Computed values

* one Sr atom on free-standing monolayer 1H-MoS2 with two neighbouring empty S columns, where it lands, in a periodic sheet of 77 atoms: HSE06+rVV10 on r2SCAN+rVV10 geometries absolute HOMO level on the vacuum scale, atom side -5.08 eV, absolute LUMO level on the vacuum scale, atom side -4.01 eV
* Cs adatom on free-standing 1L 1H-WSe2 with a WSe6 nanopore (one W and all six Se bonded to it absent), where it lands, in a periodic sheet of 74 atoms: r2SCAN+rVV10 absolute HOMO level on the vacuum scale, atom side -4.74 eV, absolute LUMO level on the vacuum scale, atom side -4.54 eV
* Pb single atom + 2 V_Se2 (adjacent columns) in free-standing 1H-WSe2 monolayer, where it lands, in a periodic sheet of 77 atoms: r2SCAN+rVV10 absolute HOMO level on the vacuum scale, atom side -5.13 eV, absolute LUMO level on the vacuum scale, atom side -4.35 eV